First-principles data

Ca₄Cs₄AsPSb₂ (I4mm) by HSE06 (remark: doubtful) -> hole eff. mass (directional harmonic avg.) 1.412 mₑ
BiTl₅Te₄ (100) surface (C2/m), 9.6-Å-thick slab by HISS -> theoretical band gap 1.0 eV
CaHf4S8 (R-3m), neutral Hf vacancy (site 1 of 2), 26-atom cell, from the pure elements by SevenNet-l3i5 (machine-learned potential) -> defect formation energy 4.5 eV
Ba2Sn3O8 (C2/m), (110) surface, 11.4 Å film by HSE06 -> theoretical band gap 3.6 eV
pseudobrookite-type Ti₂MgO₅, substitutional Ir impurity at the Ti site (Ir_Ti), 1 out of 12 by DSH -> theoretical largest Eg near the Fermi energy 3.409 eV, theoretical energy separation between the highest filled and lowest empty states 3.409 eV, total spin moment per cell 1 Bohr magnetons, maximum site-projected spin moment 0.722 Bohr magnetons [experimental value: undoped Ti2MgO5 (Cmcm): band gap = 3.6 eV (298 K)]
Pt₇ZnSc₄ (P1), dopants on nearby sites by rev-vdW-DF2 -> near-Fermi-level density of states (DOS, window half-width ≈ 0.4 eV) 0.369 states/eV per atom
Ni₅CoFe₆Mn₃ (Cm) by PBEsol (remark: doubtful) -> average distance between Co and its 12 nearest neighbours 2.449 angstrom, average distance between Ni and its 12 nearest neighbours 2.452 angstrom
RhMg₂Si (P6₃/mmc) by r²SCAN-L (remark: doubtful) -> near-Fermi-level density of states (DOS, window half-width ≈ 0.4 eV) 0.220 states/eV per atom
HgZn4S3Se2 (Imm2), (010) surface, 7.9 Å film by HISS+SOC -> electron affinity χ 3.7 eV
In₃P₂Sb (Cm) by HSE06 -> theoretical band gap 0.5 eV
Bi2Te3-type In₂Te₃, isolated sheet, 2-layer slab by rev-vdW-DF2 -> WF 5.4 eV
open-framework Si (Si24) (Cmcm), Cl at a substitutional site (Cl_Si) (site 1 of 3), 1 out of 60 by HSE06 -> substitution energy E_sub 2.5 eV
CoC (Fm-3m) by WC -> theoretical band gap 0.0 eV
SnTiZr₂ (P4/mmm) by r2SCAN -> lattice parameter a 4.324 angstrom, lattice constant c 4.458 angstrom
RuMo₂Ti₂ (110) surface (I4/mmm), 6.5-Å-thick slab by PBEsol -> WF 4.6 eV
AlGaIn₂P₄ (Pc), neutral vacant P site (Va_P) (next to 1 Al, 2 Ga and 1 In), 32 atoms per supercell by r2SCAN -> average outward breathing displacement of the defect's nearest neighbours -0.050 angstrom, largest displacement magnitude among host-lattice atoms 0.864 angstrom